First-principles data

* bare 4H-SiC(11-20), recoil ejection of Si from the surface, Si atom 0.23 Å below the topmost atom, with 3 Si-C bonds to the surface, 14.0 eV recoil along the outward surface normal, 1.07 nm² cell, 0 K, single trajectory: r2SCAN molecular dynamics outward z-displacement of Si at time 54.75 fs 3.56 angstrom, outward z-displacement of Si at time 69.74 fs 4.01 angstrom, outward z-displacement of Si at time 90.53 fs 4.53 angstrom